Computed values

Task: estimate the DFT (r2SCAN) result for Ba2SiSb6 [C2/m].
Answer: density 5.68 g/cm³, energy above competing phases 209 meV/atom, cohesive energy 3.08 eV/atom and states at Fermi level 0.33 per eV per atom